First-principles data

## Ba2TlNbO6 in No. 87
DFT (PBEsol) results
softest optical mode frequency at q = 0 (negative if unstable): 25.51 cm⁻¹
mean clamped-ion dielectric constant: 5.676
n_∞ (orientational average): 2.382
extraordinary minus ordinary refractive index: 0.021

## C15b Laves phase MgCu4Sn, biaxially strained by -1% in the (001) plane
DFT (PBEsol) results
softest optical mode frequency at q = 0 (negative if unstable): 73.71 cm⁻¹

## α-N in Pa-3, at 1.5 GPa
rVV10 results
remark: doubtful: the result may have an error that comes from the set-up or the analysis
softest optical mode frequency at q = 0 (negative if unstable): 16.55 cm⁻¹

## Rb2SrMgBi2 in No. 115, in the unit cell of Cs2SrMgBi2
DFT-LDA results
softest optical mode frequency at q = 0 (negative if unstable): 44.56 cm⁻¹